gas-phase reaction Nb((CH3)3CN)(N(CH3)2)3 + H2O → Nb((CH3)3CNH)(N(CH3)2)3(OH) / ωB97X-D3(BJ) / Hirshfeld charge on Nb in the product: 0.87 e
gas-phase oxidative addition NbCp(CO)3 + HCl → NbHCpCl(CO)3 / ωB97X-D3(BJ) / Hirshfeld charge on Nb in the product: 0.38 e